| formula | space group | theory | calculated Eg [eV] |
|---|---|---|---|
| trigonal potassium scandium pyrophosphate | P312, trigonal | DD-r²SCANH | 9.71 |